With r2SCAN+rVV10, we obtain for H$_2$S adsorbed on amine-functionalized monoclinic HfO$_2$(001) with bridging NH$_2$ and bridging OH at 3.8 and 3.8 per nm², respectively (adsorbed as the whole molecule, 0.95 per square nanometre) (remark: the surface is metastable, as it has a lower form) a closest bonding distance of adsorbate S to surface Hf of 3.07 Å, a closest H···O hydrogen-bonding contact, adsorbate S-H as donor of 1.89 Å and a largest Δr(S–H) upon adsorption of 0.029 Å.